Computed values

1. 2H-MoS2 (P63/mmc), N on S's site, 2H polytype, at the measured lattice, charge -1, atom: S with 3 Mo at 2.41 Å and 1 N at 2.74 Å, 2.7 Å from the defect: HSE06 ΔSCF on r2SCAN geometries (remark: such values missed their lab check, which had only other elements) S 2p core-level shift relative to the perfect crystal -0.60 eV